Computed values

Calculations on hexagonal V2Hf3Ge3(11-22) surface in P63/mcm with r²SCAN yield a work function φ of 4.0 eV. Calculations on hexagonal AlNi3GdB(10-11) surface in P6/mmm with r²SCAN yield a work function φ of 3.3 eV. With r²SCAN, we obtain for cubic PdSrSi(210) surface in P213 a work function φ of 3.5 eV. Calculations on orthorhombic Ga2CoFe5(041) surface in Pbam with r²SCAN yield a work function φ of 4.8 eV. Calculations on hexagonal SnNi3(10-10) surface (spin-restricted) with r²SCAN yield a work function φ of 4.5 eV. Calculations on hexagonal Ir2YSi(10-12) surface in P63/mmc with r2SCAN+rVV10 yield a work function φ of 3.9 eV. Calculations on orthorhombic Al5Pd2Ac(100) surface in Immm with r²SCAN yield a work function φ of 4.2 eV. With r²SCAN, we obtain for trigonal AlMoGe(11-22) surface in P3212 a work function φ of 4.5 eV. With r²SCAN, we obtain for orthorhombic AlMoHf(112) surface in Cmcm a work function φ of 3.7 eV. Calculations on orthorhombic MoVZr(011) surface in Imma with r²SCAN yield a work function φ of 3.0 eV. With r²SCAN, we obtain for monoclinic Ta2TiC2(10-1) surface in C2/c a work function φ of 4.0 eV. With r²SCAN, we obtain for the (120) surface of Sc5Se4 in I4/m a work function φ of 3.0 eV.